1. InGaAl2N4 in P-42m, +2% uniaxial strain along [100]: PET-OMat-S (machine-learned potential) strain-induced change in total energy 2.654 meV per atom, longitudinal stress in uniaxial tension (+) or compression (−) 3.486 GPa